Calculated properties

Within r2SCAN+rVV10, rubidium barium tantalum oxide (RbBaTaO4) (space group P4/nmm, #129) is found to have a bulk modulus B_0 of 100 GPa.